DFT results

Crystal; Symmetry; Case; Functional; Remark; Result
GaW2C; R3m, no. 160; lattice parameters set to V2GaC values; LAK; -; "density of states N(E) averaged over approximately EF ± 0.2 eV 0.466 states/eV per atom; mean Fermi speed 4.526 10⁵ m/s"
Bi2Sn2ZrTi; P4mm, no. 99; -; LDA (VWN); -; density of states N(E) averaged over approximately EF ± 0.2 eV 0.541 states/eV per atom
BiTlNa2I4Br2; P1, no. 1; -; r2SCAN+D4; -; direction-averaged hole mass mh (harmonic mean) 0.875 m_e
AlCuPtRu; Pmmm, no. 47; -; DFT (PBEsol); -; "density of states N(E) averaged over approximately EF ± 0.2 eV 0.769 states/eV per atom; mean Fermi speed 3.117 10⁵ m/s; shear modulus (VRH average) 88.29 GPa; Young's modulus (Voigt–Reuss–Hill average) 234.2 GPa; isotropic Poisson ratio (VRH) 0.326; polycrystalline longitudinal sound velocity 5.303 km s⁻¹"
KRbCs2H4; P4/mmm, no. 123; -; hybrid DFT (HSE06); -; "direction-averaged hole mass mh (harmonic mean) 0.725 m_e; shear modulus (VRH average) 7.99 GPa; Young's modulus (Voigt–Reuss–Hill average) 19.28 GPa; highest Γ-point phonon frequency of the simulation cell 595.0 cm⁻¹; isotropic Poisson ratio (VRH) 0.206; polycrystalline longitudinal sound velocity 2.788 km s⁻¹"
Pt2Mn3; P4/mmm, no. 123; uniaxially strained by +2% along [100], zero transverse strain; AM05; "not the ground state; doubtful"; net magnetization 1.8 Bohr magnetons per atom
In3GaN2Sb2; Cm; -; DFT (r2SCAN); -; mean separation ⟨d⟩ between antimony and its 4 closest neighbors 2.759 Å
Ni5Pt; P-6m2, no. 187; biaxial ε∥ = +0.75%, (0001) plane; MEAM (force field); -; "energy relative to the unstrained structure 1.680 meV per atom; ⟨σ∥⟩ (tension positive) 2.955 GPa"
rhombohedral AlLaO3; R-3c, no. 167; +2% uniaxial deformation along [11-20]; DFT (PBEsol); without LO-TO splitting; highest-frequency Γ mode without LO–TO splitting 741 cm⁻¹
Al2Ir2LaB; P4/mmm, no. 123; -; hybrid DFT (HSE06); doubtful: it includes the strain energy of another functional's geometry; heat of formation -0.8 eV/atom
Tl2PbCl6; P-3m1; -; DFT (PBEsol); doubtful; direction-averaged hole mass mh (harmonic mean) 1.662 m_e
RuW3NbC5; P3m1, no. 156; -; hybrid DFT (HSE06); doubtful: it includes the strain energy of another functional's geometry; heat of formation -0.1 eV/atom